Simulation summary

Formula	Symmetry	Functional	Result
Mg2TeSe	P3m1, #156	r2SCAN+rVV10	shear modulus G 14.5 GPa; Young modulus 39.0 GPa; Poisson coefficient 0.35; calculated density 3.58 g/cc; bulk modulus (K) 43.3 GPa; universal anisotropy index A^U 0.13
BiSnTaO6	P-31c	r2SCAN	electron occupation of the 5p subshell per tin atom 0.8; occupied Sn 5p band centre relative to the VBM -4.65 eV; electron occupation of the 5d subshell per tantalum atom 2.3; occupied Ta 5d band centre relative to the VBM -4.37 eV; electron occupation of the 2p subshell per oxygen atom 5.0; occupied O 2p band centre relative to the VBM -3.08 eV
SrAu2	I41/amd, #141	r2SCAN	spectral reflectance R(λ) at 450 nm 50 %; spectral reflectance R(λ) at 550 nm 49 %; spectral reflectance R(λ) at 633 nm 41 %; spectral reflectance R(λ) at 650 nm 40 %
SrIn2As2	P63/mmc, #194	r2SCAN+rVV10	K/G 1.58; vl 4.19 km/s; transverse acoustic velocity 2.45 km/s; mean acoustic wave velocity 2.72 km/s; Debye temperature 266 K; minimum lattice thermal conductivity κ_min 0.55 W/mK